Formula & Space group & Functional & Result \\
\hline
monoclinic Y4GeAsSe2 & P2/m & r2SCAN meta-GGA & shortest Y–Ge distance 2.84 Å; shortest Y–As distance 2.87 Å; shortest Y–Se distance 2.95 Å \\
orthorhombic Mg2InSn3 & Cmmm & r2SCAN meta-GGA & interband ε_2 at 0.5 eV 132; interband ε_2 at 0.75 eV 78; interband ε_2 at 1 eV 51; interband ε_2 at 1.25 eV 41; interband ε_2 at 1.5 eV 34; interband ε_2 at 2 eV 18 \\
hexagonal ScPdGe & P-6m2 & r2SCAN meta-GGA & shortest Pd–Ge distance 2.49 Å; shortest Sc–Pd distance 2.96 Å \\
rhombohedral CoAuS2 & R-3m & r2SCAN meta-GGA & m_e* (∥ ab) 0.67 m_e; electron m* (∥ c) 0.38 m_e \\
rhombohedral Ta4C2N & R-3m & r2SCAN meta-GGA & shear elastic modulus 168 GPa; Young's modulus 423 GPa; Poisson's ratio σ 0.26; calculated density 14.8 g/cc; bulk modulus B 295 GPa; Ranganathan–Ostoja-Starzewski anisotropy index 0.27 \\
rhombohedral Ca3Pt7Al2 & R-3m & r2SCAN meta-GGA & occupation n_5d per Pt atom 9.1; occupied Pt 5d band center relative to the Fermi level -3.45 eV; occupation n_3p per Al atom 2.3; occupied Al 3p band center relative to the Fermi level -4.32 eV \\
tetragonal Sc2RuPt3Si4 & P-4m2 & r2SCAN meta-GGA & ε_1 at 633 nm 4.4; imaginary permittivity ε″ at 633 nm 19 \\
orthorhombic MoGe2 & - & r2SCAN meta-GGA & interband ε_2 at 3 eV 22; interband ε_2 at 5 eV 23 \\
monoclinic ScTaIr2 & Pm & r2SCAN meta-GGA & ε_1 at 633 nm 1.9; imaginary permittivity ε″ at 633 nm 23 \\
cubic Fr6BaF8 & Fm-3m & r2SCAN meta-GGA & heat of formation -3.01 eV/atom \\
monoclinic WTeSe & C2/m & r²SCAN+rVV10 & occupation n_4p per Se atom 4.2; occupied Se 4p band center relative to the Fermi level -4.19 eV \\
monoclinic Sn3MoF9 & Cc & r²SCAN+U shifted to the HSE06 gap & direct absorption onset at α = 1 μm⁻¹ 3.33 eV; calculated offset of the absorption onset above the band gap 0.16 eV; direct absorption onset at α = 10 μm⁻¹ 3.95 eV; direct absorption coefficient at 589 nm 0.00 per μm; ideal solar conversion efficiency of a 0.5 micron thick PV cell without phonon-assisted absorption 2.0 % \\